HISS predicts that Rh3AsP (I212121) (+1.6% biaxial strain in the (100) plane) has a V/N of 14.4 Å^3/atom.
HISS predicts that ordered Mg0.2Cd0.4Hg0.4Se (I-4m2) (-3.6% uniaxial strain along [110]) has a V/N of 28.0 Å^3/atom.
Stillinger-Weber (force field) predicts that Cd6S5Se (P31m) has a polycrystalline shear modulus in the Voigt-Reuss-Hill approximation of 39.73 GPa, an aggregate Young's modulus Y (VRH) of 97.57 GPa, an elastic stiffness c11 of 114.8 GPa, an elastic stiffness c12 of 34.44 GPa, an elastic stiffness c13 of 30.04 GPa and an elastic stiffness c33 of 119.2 GPa.
PBEsol predicts that ZnIn2GeN4 (I-42m) has a formation energy from the elements of -0.11 eV/atom.
PET-OMat-S (machine-learned potential) predicts that Al5PtRu4 (P4/mmm) has an elastic stiffness c44 of 108.5 GPa, a VRH Poisson's ratio of 0.292, a longitudinal sound speed in the polycrystalline material of 5.979 km/s, a transverse sound velocity vt of the polycrystalline aggregate of 3.241 km/s and a θD from the mean sound velocity of 449.6 K.
As measured, In2Te3 (ZnS type, F-43m) has a formation enthalpy of -199 kJ/mol, or -0.412 eV/atom (298 K). PBEsol predicts that In2Te3 (I41md) has a formation energy from the elements of -0.23 eV/atom.
r2SCAN gives InBiSe2 (R3m) a bulk modulus K of 24 GPa.
r2SCAN predicts that MoW3 (P2/m) has a mean distance between the molybdenum site and the 8 closest atoms of 2.740 Å.
PBEsol+DMFT predicts that CoZnTi4N2 (Amm2) (-2.4% biaxial strain in the (010) plane) has a largest long-lived d-shell local moment in the paramagnetic state of 0.208 μ_B, a max. d-shell μ_inst of 1.615 μ_B and a quasiparticle mass renormalisation of 1.253.
M06-SX predicts that AgBaSeF (P4/nmm) (+2% uniaxial strain along [100]) has a theoretical Eg (direct) of 2.338 eV.
SCAN+rVV10 predicts that ordered In0.5Ga0.25Al0.25P (Pm) (-1% uniaxial strain along [010]) has a ΔE vs. the undeformed cell of 0.901 meV per atom and a uniaxial stress σ (positive in tension) of -1.260 GPa.
PBEsol gives Ti3Ge4Si2 (C222) a minimum optical phonon frequency ω_min at the Γ point (imaginary modes negative) of 111.7 cm⁻¹, an electron-phonon interaction constant lambda of 0.335 and an electron mean free path at 300 K of 8.024 nm.
r2SCAN predicts that SrAuZn2Ge (I4mm) has a near-Fermi-level density of states (DOS, window half-width ≈ 0.2 eV) of 0.290 states/eV per atom, a directionally averaged bare plasma frequency of 5.425 eV, a bare in-plane plasma frequency ωp,ab of 4.883 eV, an intraband plasma energy for polarisation parallel to the c axis of 6.372 eV, a ρ0λ averaged over transport directions of 15.45 10⁻¹⁶ Ω m² and a product of resistivity and electron mean free path in the ab plane of 17.06 10⁻¹⁶ Ω m².
vdW-DF-cx gives InAg2Au (F222) a V/N of 18.0 Å^3/atom.
WC gives ordered KNa0.5Li0.5S (P-4m2) a theoretical E_gap of 2.83 eV.
PBEsol+DMFT predicts that Ni5SiP (P4/mmm) has a theoretical E_gap of 0.00 eV.
PET-OMat-S (machine-learned potential) gives VCo3Se4 (P-43m) a polycrystalline shear modulus in the Voigt-Reuss-Hill approximation of 5.57 GPa, an aggregate Young's modulus Y (VRH) of 15.81 GPa, an elastic stiffness c11 of 50.27 GPa, an elastic stiffness c12 of 23.65 GPa, an elastic stiffness c44 of 2.82 GPa and a VRH Poisson's ratio of 0.419.
r2SCAN predicts that Fe4PdPt3 (I4/mmm) (remark: without LO-TO splitting) has a highest Γ-point phonon frequency of 247 cm⁻¹.
HSE12s gives GeSiC2 (R3m) (at 5 GPa) a theoretical Eg (direct) of 2.914 eV.
HSE06 predicts that In4SiGe3P4 (Cm) has an effective mass of electrons of 0.08 mₑ.
HSE06 predicts that KB3S5 (P1) (-2.4% uniaxial strain along [010]) has a theoretical E_gap of 3.53 eV.
r2SCAN gives Sr2AsCl (R-3m) an εs of 12.9.
r2SCAN gives monoclinic ZrO2 (P21/c) a shortest O nearest-neighbour distance of 2.056 Å and a d_max from O to its first coordination shell of 2.265 Å.
WC predicts that Rb2CsAsF6 (R3) (on the lattice of CsRb2SbF6) has a theoretical Eg (direct) of 4.903 eV.